With vdW-DF2, we obtain for Cs₂CuAuI₆ (I4/mmm) (remark: doubtful) a hole mass (harmonic mean over directions) of 1.222 m_e. Calculations on BaSr₂Te₂S (C2/c) with DFT-LDA yield a hole mass (harmonic mean over directions) of 0.389 m_e. Calculations on a free-standing 2D crystal of Cu₂HfSe₃ (P2₁/m) (1L nanosheet) with r²SCAN+D3(BJ)-ATM yield a hole mass (harmonic mean over directions) of 0.556 m_e. Calculations on Li₄Si₂Se₃S₃ (P1) with hybrid DFT (HSE06) yield a hole mass (harmonic mean over directions) of 0.879 m_e. With vdW-DF2, we obtain for SrVSbO₆ (Cm) a hole mass (harmonic mean over directions) of 3.447 m_e. Calculations on AgGaSeS (Pc) with DFT (r2SCAN) yield a hole mass (harmonic mean over directions) of 0.409 m_e and an energy of mixing from AgGaS2 and AgGaSe2 in the Pna21 structure of 3.811 meV/atom. Calculations on GaSeTe (P1) with DFT (r2SCAN) yield a hole mass (harmonic mean over directions) of 0.356 m_e. Calculations on LiGeBiTe₃ (P3m1) with DFT-LDA yield a hole mass (harmonic mean over directions) of 0.332 m_e.